formula; case; theory; remark; thermodynamic energy threshold E_thr at 0 K [eV]
formation of the InFCl⁺/Cl⁻ ion pair in electron collisions with free InFCl2 molecules; -; r2SCAN-D4//ωB97X-D3(BJ); not checked against measurements; 8.62
gas-phase dissociative ionization e⁻ + CHF2CH2 → CH2=CF2 + H⁺ + 2 e⁻; parent molecule: 2,2-difluoroethyl radical; B2GP-PLYP-D3(BJ)//ωB97X-D3(BJ); not checked against measurements; 15.09
gas-phase dissociative ionization e⁻ + GeMeEt → GeMe + C2H5⁺ + 2 e⁻; -; PBE0-D3(BJ)//ωB97X-D3(BJ); not checked against measurements; 10.64
gas-phase ion-pair formation e⁻ + HfCl3(NEt2) → HfCl2(NEt2)⁺ (rearranged) + Cl⁻ + e⁻; -; ωB97M-V//ωB97X-D3(BJ); not checked against measurements; 8.06
dissociative attachment of a free electron to TaOI2 (gas phase, products TaOI⁻ and I); -; r2SCAN-D4//ωB97X-D3(BJ); "not checked against measurements; includes a large, rough spin-orbit shift"; 1.99
gas-phase electron-impact dissociative ionization e + NbOCl3 → NbCl3⁺ + O + 2e; -; B2GP-PLYP-D3(BJ)//ωB97X-D3(BJ); not checked against measurements; 15.66
formation of the SF4⁺/F⁻ ion pair in electron collisions with free SF5 molecules; -; CCSD(T)//ωB97X-D3(BJ); not checked against measurements; 10.04
neutral loss of OH on electron ionization of gaseous WF3(OH) (products: WF3⁺ + OH + 2 e⁻); -; B2GP-PLYP-D3(BJ)//ωB97X-D3(BJ); "not checked against measurements; a ground state's spin is unsure"; 13.08